Simulation summary

1. SrTe₃ (No. 113): HSE06 median optical excitation energy 3.493 eV
2. YGa2AlN4 (Pmm2): SCAN0 median optical excitation energy 8.917 eV
3. CoCuC₈N₁₂ (No. 65): r2SCAN+rVV10 (remark: not the ground state) median optical excitation energy 6.991 eV
4. CaMg2V2O8 (R3m): PBEsol median optical excitation energy 6.698 eV
5. In₄Al₂P₂SbAs₃ (No. 6): HSE06 median optical excitation energy 4.374 eV
6. Ge3NO4F3 (R3): rev-vdW-DF2 median optical excitation energy 6.784 eV
7. Rb₁₀CuAuO₄Te₂ (No. 139): PBEsol median optical excitation energy 5.317 eV, mixing energy relative to Rb₅CuO₂Te and Rb₅AuO₂Te in the P4/mmm structure 0.621 meV per atom
8. zinc-blende BP (F-43m): PBEsol median optical excitation energy 5.891 eV
9. Bi2GeO5 (Cmc21): HSE06 median optical excitation energy 8.131 eV
10. Cd₂Zn₄S₃Se₃ (No. 8): HSE06 median optical excitation energy 6.769 eV
11. ordered Sn₀.₅Si₀.₅C₂N₄ (No. 215): B3PW91 median optical excitation energy 8.639 eV
12. Ga₂SeSTe (No. 9): mBJ median optical excitation energy 5.783 eV
13. ordered Si₀.₅Ge₀.₅O₂ (No. 82): PBEsol median optical excitation energy 11.19 eV, mixing energy relative to SiO₂ and GeO₂ in the I4̄2d structure 12.33 meV per atom
14. Th2Tl2Au2Se5S (Amm2): HSE06 median optical excitation energy 4.960 eV
15. InGaS₃ (No. 36): LDA median optical excitation energy 5.281 eV
16. ordered Cs₀.₅K₀.₅AsF₄ (No. 5): HSE06+BSE median optical excitation energy 10.16 eV
17. ordered B₂CSe₀.₇₅S₀.₂₅ (No. 5): HSE06 median optical excitation energy 8.141 eV, mixing energy relative to B₂CS and B₂CSe in the I4̄2d structure 11.35 meV per atom
18. Mg2Ag4SnGeSe8 (C2): PBEsol median optical excitation energy 3.536 eV, mixing energy relative to MgAg₂GeSe₄ and MgAg₂SnSe₄ in the I4̄ structure 2.332 meV per atom
19. ordered PbSe₀.₃₇₅S₀.₆₂₅ (No. 10): HSE06 median optical excitation energy 3.357 eV
20. SrSnO₃ (No. 74), Ba(Sr) defect, x_Ba = 12.5%: r²SCAN median optical excitation energy 9.444 eV
21. wurtzite-stannite Cu2ZnGeS4 (Pmn21): r²SCAN median optical excitation energy 5.365 eV
22. 3R-CuGaO₂, P(Ga) defect, x_P = 14.3%: PBEsol median optical excitation energy 4.428 eV
23. Sn3Pb3O8 (Pm): HSE06 median optical excitation energy 5.768 eV
24. Cs₂NiBrCl₅ (No. 107), I(Cl) defect (site 1 of 2), x_I = 20%: r²SCAN (remark: doubtful: two programs disagree under PBEsol) median optical excitation energy 2.927 eV
25. Be₂Si₂NAs₃ (No. 5): MS-PBEl median optical excitation energy 4.849 eV
26. KAsF₄ (No. 5): PBEsol median optical excitation energy 9.836 eV
27. Na₃TeF (No. 221), S(Te) defect, site fraction 1/8: PBEsol median optical excitation energy 5.267 eV
28. ordered Li₂Si₀.₅Ge₀.₅S₃ (No. 8): DD-RSH-CAM median optical excitation energy 8.501 eV
29. Ga₄C₃ (No. 12): r²SCAN (remark: doubtful: two programs disagree under PBEsol) median optical excitation energy 5.060 eV